Calculated properties

Q: What does r2SCAN give for Ti3Si [Pm-3n, no. 223]?
A: The lattice parameter a is 4.985 Å, the calculated density is 4.603 g/cm^3 and the average nearest-neighbour interatomic distance is 2.566 Å.

Task: estimate the r2SCAN result for Ti2VSi6 [C222].
Answer: electron-phonon mass enhancement parameter λ 0.247 and electron mean free path λ (300 K) 13.75 nm